First-principles data

Ca2AgInTe4 (I-42m)
functional: DFT (LDA)
hole mass (harmonic mean over directions): 1.364 m_e
elastic constant C11: 39.12 GPa
elastic constant C12: 35.99 GPa
elastic constant C13: 34.01 GPa
elastic constant C33: 49.24 GPa

CuAlSeS (Pm, no. 6)
functional: DFT (r2SCAN)
remark: doubtful
hole mass (harmonic mean over directions): 1.043 m_e

Co2P2SeS (P21)
functional: HLE16
remark: doubtful
hole mass (harmonic mean over directions): 0.405 m_e

BeCd2SeTe2 (P3m1, no. 156)
functional: DFT (LDA)
hole mass (harmonic mean over directions): 0.173 m_e
shear modulus (Hill average): 13.85 GPa
Young's modulus (Hill average): 38.06 GPa
elastic constant C11: 61.01 GPa
elastic constant C12: 42.08 GPa

Mg4InGaNb2N8 (Pm, no. 6)
functional: DFT (r2SCAN)
hole mass (harmonic mean over directions): 1.837 m_e

Ga3Al2PAs4 (R3m, no. 160)
functional: AM05
hole mass (harmonic mean over directions): 0.161 m_e

SrSi4O9 (P-6c2)
functional: DFT-PBEsol
hole mass (harmonic mean over directions): 2.013 m_e
shear modulus (Hill average): 72.45 GPa
Young's modulus (Hill average): 185.0 GPa
elastic constant C11: 217.3 GPa
elastic constant C12: 71.18 GPa
elastic constant C13: 95.68 GPa

BaLaNaS3 (Cmcm, no. 63)
functional: AM05
hole mass (harmonic mean over directions): 1.413 m_e

TlGa3Te4S4 (P1)
functional: DFT-PBEsol
hole mass (harmonic mean over directions): 0.698 m_e

Ag2Pb2S3 (C2/m, no. 12)
functional: DFT (r2SCAN)
hole mass (harmonic mean over directions): 0.512 m_e

Sc3In2AlN6 (P-3m1, no. 164)
functional: DFT (r2SCAN)
hole mass (harmonic mean over directions): 0.653 m_e

SnHfSi2O8 (P2/m)
functional: SOGGA
hole mass (harmonic mean over directions): 1.457 m_e

Cd6S3Se2Te (P31m, no. 157)
functional: AM05+U
hole mass (harmonic mean over directions): 0.219 m_e

RbRhS2 (P-3m1, no. 164)
functional: vdW-DF-cx
hole mass (harmonic mean over directions): 1.251 m_e

Sr2Al2O5 (C2/m, no. 12)
functional: DFT (r2SCAN)
remark: doubtful
hole mass (harmonic mean over directions): 2.172 m_e

LiMgTeI (R3m, no. 160)
functional: mTASK
remark: doubtful
hole mass (harmonic mean over directions): 0.646 m_e

LiLaSTe (P3m1, no. 156)
functional: LDA (VWN)
hole mass (harmonic mean over directions): 0.534 m_e

TiIrZnAl (F-43m, no. 216)
functional: DFT-PBEsol
hole mass (harmonic mean over directions): 0.657 m_e
shear modulus (Hill average): 51.01 GPa
Young's modulus (Hill average): 140.1 GPa
elastic constant C11: 200.1 GPa
elastic constant C12: 176.6 GPa

Zr2TiSe3H3I3 (Cm, no. 8)
functional: r2SCAN+rVV10
hole mass (harmonic mean over directions): 0.888 m_e

MgZrPbO5 (P-1, no. 2)
functional: DFT (r2SCAN)
remark: doubtful
hole mass (harmonic mean over directions): 2.332 m_e

Hg2Zn6S5Se3 (P3m1, no. 156)
functional: DFT (r2SCAN)
hole mass (harmonic mean over directions): 0.272 m_e

Rb2MgO2 (Ibam, no. 72)
functional: DFT-PBEsol
hole mass (harmonic mean over directions): 1.989 m_e
shear modulus (Hill average): 12.31 GPa
Young's modulus (Hill average): 33.62 GPa
Poisson's ratio (Hill average): 0.366
longitudinal speed of sound in a polycrystal: 3.795 km/s

MgPbSSe (C2/m, no. 12)
functional: DFT (r2SCAN)
hole mass (harmonic mean over directions): 0.535 m_e

RbHI2 (I4/mcm)
functional: DFT (r2SCAN)
hole mass (harmonic mean over directions): 0.885 m_e